Computed values

r²SCAN on HSE06 geometries predicts that a complex of a substitutional F impurity at the N site and a substitutional F impurity at the N site ($\mathrm{F_{N}}$–$\mathrm{F_{N}}$) in wurtzite gallium mononitride in No. 186 (charge +1, spin 1/2, about C1 symmetry, nucleus: Ga with 4 N at 1.94 to 1.95 Å, 3.2 Å from the atom with the most spin) (remark: this charge is never the stable one) has an e²qQ/h for ⁶⁹Ga of 3.69 MHz and a N↑ − N↓ in the atom's Voronoi cell of 0.011 electrons.